- TaTiO$_4$ in I-4m2, No. 119, -1% uniaxial strain along [100]: revPBE electronic DOS in a window of about ±0.2 eV centered on the Fermi energy 0.640 states/eV per atom, spin polarization around the Fermi energy 88.91 %, highest spin magnetic moment among all atomic sites 0.693 μB
- Ni$_6$PtFe in Fm-3m, No. 225: PBEsol electronic DOS in a window of about ±0.2 eV centered on the Fermi energy 1.147 states/eV per atom, spin polarization around the Fermi energy -67.95 %, highest spin magnetic moment among all atomic sites 2.966 μB
- Al$_3$Co in R-3m, No. 166: r2SCAN electronic DOS in a window of about ±0.2 eV centered on the Fermi energy 0.376 states/eV per atom, mean Fermi speed 6.273 10⁵ m/s, spin polarization around the Fermi energy -32.76 %, highest spin magnetic moment among all atomic sites 1.039 μB
- NiPt$_2$IrSi$_2$ in R-3m, No. 166, at 2 GPa: r²SCAN+rVV10 electronic DOS in a window of about ±0.2 eV centered on the Fermi energy 0.569 states/eV per atom
- Pd$_5$Co$_2$Fe in Pm, No. 6: PBEsol electronic DOS in a window of about ±0.2 eV centered on the Fermi energy 0.922 states/eV per atom, spin polarization around the Fermi energy -66.10 %, highest spin magnetic moment among all atomic sites 2.990 μB
- Ni$_3$PtSi$_4$ in R3, No. 146, -1.5% biaxial strain in the (0001) plane: PBEsol electronic DOS in a window of about ±0.2 eV centered on the Fermi energy 0.390 states/eV per atom, total energy per atom referenced to zero strain 3.340 meV/atom, mean in-plane stress σ$_∥$ (positive = tensile) -3.011 GPa
- ordered NiGe$_{0.5}$Si$_{0.5}$ in Pmn2$_1$, No. 31, +3% biaxial strain in the (001) plane: WC electronic DOS in a window of about ±0.2 eV centered on the Fermi energy 0.281 states/eV per atom
- cubic RuSrO$_3$ in Pm-3m, No. 221: PBEsol (remark: doubtful) electronic DOS in a window of about ±0.2 eV centered on the Fermi energy 0.609 states/eV per atom, highest spin magnetic moment among all atomic sites 0.925 μB [measured: RuSrO3 (perovskite, Pnma): ordered moment 1.4 μB (for Ru, neutron diffraction)]
- NiCuF$_4$ in Cmmm, No. 65, -1.5% uniaxial strain along [100]: WC electronic DOS in a window of about ±0.2 eV centered on the Fermi energy 0.828 states/eV per atom, spin polarization around the Fermi energy 10.11 %, highest spin magnetic moment among all atomic sites 1.593 μB
- PtRh in R-3m, No. 166, +1.6% biaxial strain in the (0001) plane, other dimensions held: r2SCAN electronic DOS in a window of about ±0.2 eV centered on the Fermi energy 1.692 states/eV per atom, mean Fermi speed 4.246 10⁵ m/s, total energy per atom referenced to zero strain 13.79 meV/atom, mean in-plane stress σ$_∥$ (positive = tensile) 9.044 GPa
- Ga$_2$Ni$_2$LuC in I4/mmm, No. 139: optB88-vdW electronic DOS in a window of about ±0.2 eV centered on the Fermi energy 0.458 states/eV per atom
- AlZr$_6$Sb in C2/m, No. 12, +1% biaxial strain in the (001) plane: PBE electronic DOS in a window of about ±0.2 eV centered on the Fermi energy 1.071 states/eV per atom
- Pd$_2$LaSb$_2$ in P4/nmm, No. 129: PBEsol electronic DOS in a window of about ±0.2 eV centered on the Fermi energy 0.368 states/eV per atom
- Sn$_2$Cu$_5$Ag in Pm, No. 6: revPBE electronic DOS in a window of about ±0.2 eV centered on the Fermi energy 0.263 states/eV per atom
- LaLuTe$_6$, two-dimensional (2D) nanosheet, +0.75% biaxial strain in its plane: PBEsol (remark: doubtful) electronic DOS in a window of about ±0.2 eV centered on the Fermi energy 0.283 states/eV per atom
- SnCu$_3$ in Pm-3m, No. 221, on the lattice of Pt3Sn: r2SCAN electronic DOS in a window of about ±0.2 eV centered on the Fermi energy 0.301 states/eV per atom, mean Fermi speed 10.91 10⁵ m/s
- W$_2$Ta$_2$CN$_3$ in Cm, No. 8: LAK electronic DOS in a window of about ±0.2 eV centered on the Fermi energy 0.436 states/eV per atom
- ordered Ta$_{0.25}$Nb$_{0.75}$C in Cmmm, No. 65, -2% biaxial strain in the (001) plane: PBE electronic DOS in a window of about ±0.2 eV centered on the Fermi energy 0.337 states/eV per atom, total energy per atom referenced to zero strain 19.46 meV/atom, mean in-plane stress σ$_∥$ (positive = tensile) -14.05 GPa
- AuScSTe in R3m: PBE (remark: doubtful) electronic DOS in a window of about ±0.2 eV centered on the Fermi energy 0.046 states/eV per atom
- Li6CdZn in R-3m: TPSS electronic DOS in a window of about ±0.2 eV centered on the Fermi energy 0.455 states/eV per atom
- BiCuAg$_2$ in P3m1, No. 156: PBE electronic DOS in a window of about ±0.2 eV centered on the Fermi energy 0.367 states/eV per atom
- RePdSe$_4$ in P3m1, No. 156, at 0.5 GPa: LDA electronic DOS in a window of about ±0.2 eV centered on the Fermi energy 0.734 states/eV per atom, spin polarization around the Fermi energy 49.45 %, highest spin magnetic moment among all atomic sites 0.702 μB
- NbZrN$_2$ in P4/mmm, No. 123, +2.4% biaxial strain in the (001) plane: PBE electronic DOS in a window of about ±0.2 eV centered on the Fermi energy 0.481 states/eV per atom, mean in-plane stress σ$_∥$ (positive = tensile) 12.96 GPa
- Nb2S5 in I4/mmm, at 7.5 GPa: LDA electronic DOS in a window of about ±0.2 eV centered on the Fermi energy 0.378 states/eV per atom